Simulation summary

With r2SCAN, we obtain for Mn4Al11 (space group P-1) an increase in the magnetic moments when the cell volume grows by 1% of 3.53 %.
With r2SCAN, we obtain for full-Heusler AlCo2Mn an increase in the magnetic moments when the cell volume grows by 1% of 0.68 %.
With r2SCAN, we obtain for tetragonal Co9Si4Y (space group #140) an increase in the magnetic moments when the cell volume grows by 1% of 0.86 %.
Calculations on tetragonal BMnY (space group #129) with r2SCAN yield an increase in the magnetic moments when the cell volume grows by 1% of 0.74 %.